When V_O with added S near the a-Al2O3/a-InGaZn4O7 interface (0.1 Å into the a-Al2O3 from interface 1) is calculated with DFT-r2SCAN (remark: one site in one model; one charge is only metastable; the glass itself may hold the carrier; the defect moves or rebonds away from this site; its depth differs with its charge; the same calculation in HSE06 missed its lab check), the thermodynamic charge-state transition energy (+2/+1) measured from the valence band top of amorphous InGaZn4O7 is 1.36 eV.
When O_i near the a-HfO2/a-InGaZn4O7 interface (3.1 Å into the amorphous InGaZn4O7 from interface 1, bonded to 1 Ga + 1 In + 2 Zn at charge 0, bonded to 1 Ga + 1 In + 2 Zn at charge -2) is calculated with HISS (remark: one site in one model; the glass itself may hold the carrier; includes a wider rearrangement of the stack; the same calculation in HSE06 missed its lab check), the thermodynamic charge-state transition energy (0/-2) measured from the valence band top of amorphous InGaZn4O7 is 2.50 eV.